DFT results

When ZrBrCl in P63mc is calculated with r²SCAN+rVV10, the crystal density is 4.94 g/cm³, the formation energy with respect to competing phases is 10 meV/atom and the cohesive energy of the solid is 4.69 eV per atom.

When BiHfTaO6 in Pc is calculated with r²SCAN, the crystal density is 9.41 g/cm³, the formation energy with respect to competing phases is 55 meV/atom and the cohesive energy of the solid is 6.57 eV per atom.

We ran r²SCAN+rVV10 on K2PdSe2 in Immm and found that its crystal density is 4.30 g/cm³, its formation energy with respect to competing phases is -63 meV/atom and its cohesive energy of the solid is 3.39 eV per atom.

When Th2OsCl2 in P-3m1 is calculated with r²SCAN+rVV10, the crystal density is 8.65 g/cm³, the cohesive energy of the solid is 6.32 eV per atom and the electronic density of states at the Fermi level N(E_F) is 0.23 per eV per atom.

We ran r²SCAN+rVV10 on TlYZrS6 in Pmmm and found that its crystal density is 4.63 g/cm³, its formation energy with respect to competing phases is 35 meV/atom and its cohesive energy of the solid is 4.84 eV per atom.

When InTaF6 in R-3 is calculated with r²SCAN+U, the crystal density is 4.47 g/cm³ and the formation energy with respect to competing phases is -43 meV/atom.

We ran r²SCAN+U on CuNi2O3 in C2 and found that its crystal density is 6.77 g/cm³ and its formation energy with respect to competing phases is 35 meV/atom.

We ran r²SCAN+rVV10 on Ca2ThBr6 in P21/m and found that its crystal density is 4.57 g/cm³, its formation energy with respect to competing phases is 43 meV/atom and its cohesive energy of the solid is 4.23 eV per atom.

We ran r²SCAN on Ba2TaMoO6 in P-6m2 and found that its crystal density is 7.32 g/cm³, its formation energy with respect to competing phases is 70 meV/atom and its cohesive energy of the solid is 6.39 eV per atom.

We ran r²SCAN+D4 on HgAuSF in C2/c and found that its crystal density is 8.95 g/cm³.

When NaInTe2 in I4/mcm is calculated with r²SCAN, the crystal density is 5.13 g/cm³, the formation energy with respect to competing phases is 7 meV/atom and the cohesive energy of the solid is 2.75 eV per atom.

When Ni3V2S6 in P-31m is calculated with r²SCAN, the crystal density is 4.67 g/cm³, the cohesive energy of the solid is 4.53 eV per atom and the electronic density of states at the Fermi level N(E_F) is 0.132 per eV per atom.

We ran r²SCAN+rVV10 on TlPdBr3 in Pmma and found that its crystal density is 6.66 g/cm³ and its cohesive energy of the solid is 2.81 eV per atom.

We ran r²SCAN on Y3GaGe in Cmmm and found that its crystal density is 5.45 g/cm³, its formation energy with respect to competing phases is 51 meV/atom, its cohesive energy of the solid is 4.58 eV per atom and its electronic density of states at the Fermi level N(E_F) is 0.39 per eV per atom.

When CsHoZnSe3 in Cmcm is calculated with r²SCAN+rVV10, the crystal density is 5.67 g/cm³ and the formation energy with respect to competing phases is -29 meV/atom. Measurements on it find a density of 5.604 g/cm³ (orthorhombic, 153 K, X-ray density from lattice parameters).

When EuCoGe3 in I4mm is calculated with PBE, the crystal density is 7.70 g/cm³, the formation energy with respect to competing phases is -70 meV/atom, the cohesive energy of the solid is 4.14 eV per atom and the electronic density of states at the Fermi level N(E_F) is 0.60 per eV per atom.